At the PET-MAD-S 1.6 (machine-learned potential) level, Pb3SnF12 (space group P4/mmm) shows a highest zone-centre vibration of the computed cell of 577.5 cm⁻¹ and an energy of mixing from SnF3 and PbF3 in the Fm-3m structure of -122.3 meV/atom.
According to PET-OMat-S (machine-learned potential), AuCu5Mg8Ge2 (space group C2/m) has a highest zone-centre vibration of the computed cell of 272.6 cm⁻¹ and an energy of mixing from Mg4Au3Ge and Mg4Cu3Ge in the R-3m structure of -3.990 meV/atom.